DFT results

transition-state theory on optB88-vdW//r2SCAN+rVV10 (no better than guessing on published processes) predicts that the initial uptake of dicarbonyl(cyclopentadienyl)(ethyl)ruthenium with no inhibitor on bare Ru(0001) versus hydroxylated monoclinic ZrO2(-111), with 4.5 bridging OH per nm² (precursor at 10 Pa) (remark: r2SCAN+rVV10 missed its lab check on sticking probabilities; first steps on ideal surfaces, not a film's selectivity; this approach missed its lab check on selectivity; uptake on Ru(0001) may be too high) has a log10(R_Ru(0001)/R_ZrO2) for uptake at 150 °C of 11.4, a log10(R_Ru(0001)/R_ZrO2) for uptake at 250 °C of 9.3 and a log10(R_Ru(0001)/R_ZrO2) for uptake at 350 °C of 7.9.